First-principles data

formula; space group; method; remark; theoretical E_g [eV]
Mn5O12V4; C2/c, #15; HSE06; doubtful; 0.54
O3SZn4; I-42m, #121; r2SCAN; -; 1.34